- hexagonal tantalum diboride (space group P6/mmm), interstitial Ru diffusion: r2SCAN meta-GGA Bader charge of Ru (at the transition state) -0.59 e, magnetic moment of Ru (at the transition state) 0 μB, relaxation volume (at the transition state) 26.0 Å³, shortest Ru-B distance (at the transition state) 2.04 Å, shortest Ru-Ta distance (at the transition state) 2.12 Å